formula	symmetry	method	theoretical least direct gap [eV]	theoretical band gap with spin-orbit coupling [eV]
TcHgBr4	P-1, No. 2	r²SCAN+rVV10	1.28	0.77